Computed values

crystal & symmetry & system & method & remark & highest optical phonon frequency at Γ [cm⁻¹] \\
\hline
Ir$_5$Re & Cmmm, #65 & -1.5% biaxial strain in the (001) plane & PET-OMAD-S (machine-learned potential) & without LO-TO splitting & 221 \\
AgLuBa$_2$O$_4$ & P4/mmm, #123 & on the lattice of Ba2ScAgO4 & PBEsol & without LO-TO splitting & 703 \\